First-principles data

At the r²SCAN on HSE06 geometries level, Zr-site Cu in monoclinic ZrO2 (charge -2, spin 1/2, about C1 symmetry, nucleus: Zr with 7 O at 2.01 to 2.31 Å, 3.6 Å from the atom with the most spin) (remark: hardly checked against measurements for such a metal; the isotropic part lacks core polarization; in a test radical the isotropic part was over 25% off the all-electron value) shows an axial hyperfine parameter b of ⁹¹Zr (defined by A∥ = a + 2b) of -0.86 MHz.